{"formula": "trigonal O₂STb₂", "sg": "#164", "xc": "GW (G0W0@r2SCAN)", "remark": "4f levels left out", "theoretical band gap [eV]": 4.8}
{"formula": "BaHgO2", "sg": "P-31m", "xc": "DFT-r2SCAN", "theoretical band gap [eV]": 2.6}
{"formula": "triclinic Mo₂PbS₆Sn", "sg": "#1", "xc": "DFT-HSE06", "theoretical band gap [eV]": 0.6}
{"formula": "monoclinic Li₂O₃Si", "sg": "#12", "case": "start: r²SCAN", "xc": "GW (G0W0@r2SCAN)", "theoretical band gap [eV]": 10.5}